At the DFT (r2SCAN) level, KY2Pt6 [No. 164] shows a density of 13.42 g/cm³, an energy above competing phases of 21 meV/atom, a cohesive energy of 5.70 eV/atom and a states at Fermi level of 0.60 per eV per atom.
According to DFT (r2SCAN), AlAmN2 [No. 43] has a density of 9.13 g/cm³, an energy above competing phases of 264 meV/atom and a cohesive energy of 5.06 eV/atom.
According to DFT (r2SCAN), CoZnB [Cmcm] has a density of 7.67 g/cm³, an energy above competing phases of 75 meV/atom and a states at Fermi level of 0.29 per eV per atom.
According to r2SCAN+rVV10, CaMgMo6S8 [No. 1] has a density of 5.09 g/cm³, an energy above competing phases of 14 meV/atom and a cohesive energy of 5.12 eV/atom.
At the DFT (r2SCAN) level, Sc2Zr5N8 [No. 166] shows a density of 5.99 g/cm³, an energy above competing phases of 107 meV/atom, a cohesive energy of 6.84 eV/atom and a states at Fermi level of 0.12 per eV per atom.
According to optB86b-vdW, Ga8Te3S5 [R3m] has a density of 4.52 g/cm³ and an energy above competing phases of 58 meV/atom.
According to DFT (r2SCAN), RbAg3Au2 [No. 191] has a density of 9.90 g/cm³, a cohesive energy of 2.81 eV/atom and a states at Fermi level of 0.22 per eV per atom.
At the r2SCAN+rVV10 level, K2ZnH2Te [Pmmn] shows a density of 3.03 g/cm³, an energy above competing phases of 7 meV/atom and a cohesive energy of 2.40 eV/atom.